Simulation summary

formula, symmetry, case, method, result
tetragonal Cu2HgI4, P-42m, "neutral H interstitial (H_i), pure-element reservoirs, 28-atom supercell", r²SCAN, defect formation energy 1.06 eV
monoclinic NaAlSe2, C2/c, -, r²SCAN, calculated smallest direct gap 3.310 eV
trigonal BaSbAsO6, P312, "neutral As self-interstitial (As_i), 27 atoms per supercell", HSE, calculated widest gap near the Fermi level 3.339 eV; calculated gap between filled and empty levels 0.000 eV
orthorhombic Zr3ZnN, Cmcm, "neutral Zr-site vacancy (V_Zr) (15-fold site), 30 atoms per supercell", BEEF-vdW, density of states within about 0.4 eV of the Fermi level 0.688 states/eV per atom